DFT-r2SCAN gives germanium nitride (Ge₃N₄) (space group P31c) (+2% biaxial strain in the (10-10) plane) a hole mass (harmonic mean over directions) of 1.446 m_e.
PW91 predicts that AgCuBr₂ (space group P3m1) has a hole mass (harmonic mean over directions) of 0.520 m_e.
MS2 gives ScGa₂AlO₆ (space group R3) (-2.25% biaxial strain in the (0001) plane) a hole mass (harmonic mean over directions) of 2.046 m_e.
DFT-PBEsol gives SrZn₃O₄ (space group R3̄m) a hole mass (harmonic mean over directions) of 0.985 m_e.
DFT-PBE predicts that In₄Ga₃AlN₈ (space group Pm) (+1.5% shear strain between [001] and [010]) has a hole mass (harmonic mean over directions) of 0.200 m_e, an energy relative to the unstrained cell of 0.588 meV/atom and a shear stress of 0.922 GPa.
rev-vdW-DF2 predicts that aluminum sulfide (Al₂S₃) (space group Cc) has a hole mass (harmonic mean over directions) of 1.418 m_e.
DFT-r2SCAN predicts that a two-dimensional crystal of HfPtS₂Se₂ (+1.6% biaxial strain in its plane) (remark: doubtful) has a hole mass (harmonic mean over directions) of 0.400 m_e.
r²SCAN+D4 predicts that In₄SeS₃ (space group P1) (+0.75% biaxial strain in the (001) plane) has a hole mass (harmonic mean over directions) of 0.395 m_e.
DFT-PBEsol predicts that AlScO₃ (space group P3m1) (remark: doubtful) has a hole mass (harmonic mean over directions) of 2.703 m_e.
DFT-PBE gives BaCaTi₂O₆ (space group P4/mmm) (+1.5% biaxial strain in the (001) plane, other dimensions held) (remark: doubtful) a hole mass (harmonic mean over directions) of 1.186 m_e.
DFT-r2SCAN gives GaAlN₂ (space group Cm) a hole mass (harmonic mean over directions) of 0.542 m_e.
WC predicts that ZrGeSi2O8 (space group P2/m) has a hole mass (harmonic mean over directions) of 1.601 m_e.
DFT-PBE gives Cd4Zn2S5Te (space group P3m1) (remark: doubtful: the gap is so narrow that the bands may be inverted) a hole mass (harmonic mean over directions) of 0.245 m_e.
PBE+D3(BJ) predicts that LuTaCl₈ (space group P2) (remark: doubtful) has a hole mass (harmonic mean over directions) of 2.292 m_e.
mBJ predicts that NaLi₃H₄ (space group Pmmm) (+0.75% biaxial strain in the (100) plane) (remark: doubtful) has a hole mass (harmonic mean over directions) of 1.661 m_e.
DFT (LDA) gives MgZn₅O₆ (space group P31m) a hole mass (harmonic mean over directions) of 0.564 m_e.
DFT-r2SCAN gives titanium orthosilicate (TiSiO₄) (space group P2) (remark: doubtful) a hole mass (harmonic mean over directions) of 2.095 m_e.
DFT-r2SCAN gives orthorhombic zinc silicon nitride (+1% uniaxial strain along [100]) a hole mass (harmonic mean over directions) of 1.152 m_e, an energy relative to the unstrained cell of 1.043 meV/atom and a uniaxial stress, positive in tension of 3.252 GPa.
PBE+D3(BJ) predicts that CdZrO₂Br₂ (space group P4mm) (at 2 GPa) (remark: doubtful) has a hole mass (harmonic mean over directions) of 1.544 m_e.
DFT-PBEsol predicts that ScAlIn₂O₆ (space group R3) (-4.5% uniaxial strain along [0001]) (remark: doubtful) has a hole mass (harmonic mean over directions) of 3.545 m_e.
DFT-PBE gives Na₂TaNbO₆ (space group P4/mmm) (+3.38% shear strain between [001] and [100]) (remark: doubtful) a hole mass (harmonic mean over directions) of 1.666 m_e.
DFT-PBE predicts that Hf₂ZrSnS₈ (space group I4̄2m) has a hole mass (harmonic mean over directions) of 0.605 m_e.
DFT-PBEsol predicts that LaYAl₂O₆ (space group R32) (-1% biaxial strain in the (10-10) plane) (remark: doubtful: the cells may differ in a second way, such as a distortion that only some of them made, so their differences needn't come from the stated change) has a hole mass (harmonic mean over directions) of 0.989 m_e and an energy relative to the unstrained cell of 1.875 meV/atom.
PW91 predicts that CdZnS₂ (space group P3m1) (+1% uniaxial strain along [11-20]) has a hole mass (harmonic mean over directions) of 0.400 m_e, an energy relative to the unstrained cell of 0.465 meV/atom and a uniaxial stress, positive in tension of 0.603 GPa.